DFT results

GFN1-xTB (tight binding) run on Pb4SSe2Te (P4/mmm) finished: lowest ω_opt(Γ) (< 0 if imaginary) = -142.6 cm-1